{"formula": "Ru", "sg": "P63/mmc", "case": "jump of one solute Al atom into a neighboring Ru vacancy, 2.64 Å jump with fractional vector 0.33, 0.67, 0.5", "xc": "PBEsol", "remark": "not checked against measurements", "forward hop barrier [eV]": 0.86}